Task: estimate the r2SCAN+U result for an O interstitial (Oᵢ) in orthorhombic yttrium cobalt oxide Y₃CoO₆ (Cmc2₁, no. 36).
Answer: change of the cell's net moment with one O atom added 0.00 μB

Task: estimate the DFT-HSE06 result for monoclinic ordered Hf₀.₂₅Ti₀.₇₅O₂ (P2/c, no. 13).
Answer: volume 11 Å³ per atom

Task: estimate the DFT-r2SCAN result for Zn2SnGeN4 (Pc).
Answer: magnetic moment 0.0 μB per atom

Q: What does DFT-r2SCAN give for a dilute Sc solute in Ti2Si (I4/mcm)?
A: The heat of solution of Sc is 0.60 eV, the heat of solution of Sc at saturation is 0.68 eV and the change of volume by one atom of Sc is 5.8 Å³.

Task: estimate the r2SCAN+rVV10 result for monoclinic InTeS (P2₁/c, no. 14).
Answer: density 5.50 g/cm³, energy above competing phases 58 meV/atom and cohesive energy 3.24 eV/atom

Task: estimate the r2SCANh result for a neutral Te-site vacancy (V_Te) in rhombohedral yttrium indium telluride YInTe₂ (R3̄m, no. 166).
Answer: change of the net moment by a vacancy 0.00 μB

Task: estimate the HSE06, as a correction to r2SCAN+rVV10 result for the (101) surface plane of monoclinic ordered CdSnAs₁.₅P₀.₅ (C2, no. 5).
Answer: ionisation energy by HSE06 5.20 eV and electron affinity by HSE06 4.54 eV

Task: estimate the DFT-r2SCAN result for Ti13O22 (P-1) (remark: the magnetic order is undecided).
Answer: largest atomic moment 0.56 μB, magnetisation 0.25 T, size of the spin polarisation at Fermi level 87 % and lead of parallel spins over the best other order 1 meV per magnetic atom